| Crystal | Space group | System | Theory | Luminescence band width at 300 K for capture of a hole by the defect with charge 0 [eV] |
|---|---|---|---|---|
| Al$_{4}$CO$_{4}$ | Cmc2$_{1}$ | C interstitial (C$_\text{i}$) | r²SCAN with HSE06 band edges | 0.83 |